DFT results

DFT-r2SCAN predicts that Na (#229) has a density of states within about 0.2 eV of the Fermi level of 0.450 states/eV per atom and a mean Fermi velocity of 11.10 10⁵ m/s. HSE06@PBE gives SrHgPBr (#25) (+2% uniaxial strain along [010], other dimensions held) a calculated smallest direct gap of 1.473 eV. DFT-PBE gives TaWN2 (#25) (+1% biaxial strain in the (010) plane) a lattice constant a of 2.922 Å, a lattice constant b of 2.901 Å, a lattice constant c of 5.091 Å, a density of 15.11 g/cm³, a mean distance to the nearest neighbour of 2.226 Å and a shortest distance from Ta to its first shell of neighbours of 2.231 Å. PBE+U gives Eu2Pd5Ge4 (#64) a calculated gap between filled and empty bands at the mesh's k-points, which can be wider than the band gap (0 if under 0.1 eV) of 0.00 eV. r2SCAN+D3(BJ) gives Zn2SnSiO6 (R3) an electron effective mass of 0.29 m_e. DFT-r2SCAN predicts that InAl5N6 (#8) has a shortest distance from In to its first shell of neighbours of 2.089 Å and a longest distance from In to its first shell of neighbours of 2.123 Å. DFT-PBE predicts that MgGeN2 (#156) (on the lattice of MgSiN2) has a shear modulus (Hill average) of 72.87 GPa, a Young's modulus (Hill average) of 195.1 GPa, an elastic constant C11 of 329.2 GPa, an elastic constant C12 of 156.3 GPa and an elastic constant C13 of 117.4 GPa. DFT-PBE predicts that Zr3Fe4Si4 (#71) has a largest spin moment on one atom of 1.070 μB. MACE-MPA-0+D3(BJ) (machine-learned potential) gives ordered Zr0.5Ti0.5SSe (#156) a lowest optical phonon at the zone centre (negative if imaginary) of 30.08 cm⁻¹. DFT-PBE gives Er2La3Mn2 (C2/c) a formation energy of 0.18 eV/atom. rSCAN predicts that Pt7Si4 (#187) has a calculated band gap of 0.00 eV. WC gives PtSi4 (#125) (-4.5% uniaxial strain along [100]) (remark: doubtful: the k-mesh, or the interpolation on it, may be too coarse) a density of states within about 0.2 eV of the Fermi level of 0.302 states/eV per atom. DFT-PBE predicts that In2F (#164) has a formation energy of -0.97 eV/atom. When BaTiO3 (P4mm) is measured, the electron mass is 6.5 m_e (n-type). DFT-PBE predicts that cubic BaTiO3 (Pm-3m) (+2.4% biaxial strain in the (001) plane, other dimensions held) has an electron effective mass of 0.64 m_e. PET-OMAD-S+D3(BJ) (machine-learned potential) predicts that InGaAlP3 (#8) (Cm order with 57% unlike pairs) has a formation energy of -0.33 eV/atom. Experimentally, unstrained LaB6 (Pm-3m) has a Young's modulus of 400 GPa, a C11 of 474 GPa (single crystal, 200 K, ultrasonic), a C12 of 18.2 GPa (single crystal, 300 K, sound velocity), a C44 of 84 GPa (single crystal, 200 K, ultrasonic) and a Poisson's ratio of 0.2. PET-MAD-S 1.6 (machine-learned potential) predicts that LaB6 (#221) (on the lattice of YB6) has a shear modulus (Hill average) of 115.6 GPa, a Young's modulus (Hill average) of 279.4 GPa, an elastic constant C11 of 374.8 GPa, an elastic constant C12 of 51.89 GPa, an elastic constant C44 of 92.23 GPa and a Poisson's ratio (Hill average) of 0.208. DFT-r2SCAN predicts that Sc2Zn2CP2 (#187) (-3.6% biaxial strain in the (0001) plane) has a density of states at the Fermi level of 0.150 states/eV per atom. PBE+U predicts that MnNi3Ge2O8 (#26) has a largest spin moment on one atom of 4.620 μB. DFT-PBE gives PrMn4Fe2Ge6 (#35) a volume of 14.8 Å³/atom. TPSS gives Y3Si6N11 (#100) (-2.25% biaxial strain in the (110) plane) an electron effective mass of 2.02 m_e. DFT-PBEsol gives SnGePb3 (#160) a density of states within about 0.2 eV of the Fermi level of 0.228 states/eV per atom. In experiments on CdTe (phase not stated), the Debye temperature is 158 K (low-temperature limit). In experiments on CdTe (zincblende, F-43m), the Poisson's ratio is 0.41, the longitudinal speed of sound is 3.4 km/s (300 K) and the transverse speed of sound is 1.7 km/s (300 K). MACE-MPA-0 (machine-learned potential) predicts that wurtzite CdTe (P63mc) (started as Cmc21) has an elastic constant C44 of 9.92 GPa, an energy relative to the wurtzite structure of 0.00 meV/atom, a Poisson's ratio (Hill average) of 0.342, a longitudinal speed of sound in a polycrystal of 3.002 km/s, a transverse speed of sound in a polycrystal of 1.472 km/s and an elastic Debye temperature of 147.9 K. DFT (LDA) predicts that MgCdZnO3 (P3m1) (+2% biaxial strain in the (11-20) plane) has a hole mass (harmonic mean over directions) of 1.122 m_e, an energy relative to the unstrained cell of 7.513 meV/atom and a mean in-plane stress, positive in tension of 5.507 GPa. DFT (LDA) gives ordered Cd0.75Zn0.25S0.75Se0.25 (#6) (+0.75% uniaxial strain along [010]) a calculated smallest direct gap of 1.277 eV.